With optB88-vdW on rev-vdW-DF2 geometries, we obtain for an ordered monolayer of the thiol C6H6S (R-SH → RS* + ½ H2, R = phenyl) on adsorbate-free Cu(100) surface (areal density 4.51 nm⁻², 2-molecule supercell) (remark: not checked against measurements; without the metal adatoms that real thiolates bind) a ΔE_rxn per molecule (vs uncoated surface + gas, negative if favourable) of -1.83 eV.
With r2SCAN+rVV10 on rev-vdW-DF2 geometries, we obtain for an ordered monolayer of the thiol C11H25NS (R-SH → RS* + H*, R = 11-aminoundecyl, H* on a surface anion) on alpha-phase Al2O3 with a clean exposed (0001) plane (areal density 2.56 nm⁻², 1-molecule supercell) (remark: not checked against measurements) a ΔE_rxn per molecule (vs uncoated surface + gas, negative if favourable) of -2.41 eV.